vacancy-compensated Sr-doped ZrO₂ (monoclinic, P21/c) with 6.25% Sr on cation sites and 3.12% vacancies on O sites, cell and ions relaxed to zero stress, single Zr₃₀Sr₂O₆₂ SQS cell by r²SCAN+rVV10 => average clamped static dielectric constant 20.8, smallest eigenvalue of the static εr tensor at zero strain change 17.6, intermediate principal value of the clamped static dielectric tensor 20.7, maximum principal value of the clamped static dielectric tensor (constant strain) 24.2
wurtzite Ga₀.₇₅Sc₀.₂₅N doped with 2.08% La on the cation sites, cell and ions relaxed to zero stress, single Ga₃₅Sc₁₂LaN₄₈ SQS cell by r2SCAN (remark: not checked against measurements) => c-axis longitudinal acoustic velocity with piezoelectric stiffening 7.22 km/s
CH2C(C)CH2 adsorbed on N-terminated ε-TaN(10-11) by rev-vdW-DF2 (remark: this method missed its lab check) => formation energy relative to CH₄(g) and H₂(g) 3.24 eV
GeF₃-OSiH₃ + OH⁻ reaction (aqueous, Ge-O cleavage, SiGe oxide cluster model), 3 additional explicit water molecules, 1 M etchant, associative mechanism by PBE0-D3(BJ)/SMD//B3LYP-D4 (remark: this method missed its lab check) => Gibbs free energy of the fourth transition state (Ge-O bond cleavage) relative to the separated reactants at 25 °C -85.9 kJ mol⁻¹, Gibbs free energy of the product complex relative to the separated reactants at 25 °C -105.7 kJ mol⁻¹
N dangling bond (backed by two Si) near the interface of SiO2 on Si3N4 (model 2), d_int = 1.2 Å (in a-Si₃N₄, from interface #2) by HSE06 (remark: one site in one model; this method missed its lab check) => a_iso (14N, atom with the most spin, q = 0) 24.2 MHz
bare TiN(100) slab, reaction Ru(chd)(CO)3 → C9H7O3Ru* + H* (by C-H scission, on the surface's metal atoms; Ru(chd)(CO)3 = tricarbonyl(1,3-cyclohexadiene)ruthenium) at a full inhibitor layer of butanethiol (bound by BuSH → C4H9S* + ½ H2; 5.6 per nm²), 1.78 nm² periodic slab model by rev-vdW-DF2//r²SCAN+rVV10 (remark: not checked against measurements; from a constrained structure, not a true saddle; its electronic state is in doubt; the inhibitors move aside, over an unknown barrier; the reference layer relaxed to a lower form) => activation energy Ea referenced to the adsorbed state 5.68 eV
2H-tungsten diselenide (P6₃/mmc, No. 194), Hᵢ-Hᵢ, 2H polytype, at the measured lattice, charge 0, Ci but nearly C2h symmetry, local vibrational mode: the 3rd highest of 5, mainly a rattling of the whole H2 molecule by RPBE => harmonic frequency 629 cm-1
NH₂ + O → NH + OH reaction with all species adsorbed on Al/Co-terminated CoAl(110) by RPBE//rev-vdW-DF2 (remark: a lower minimum lies just before the saddle) => Ea relative to separately adsorbed reactants 0.96 eV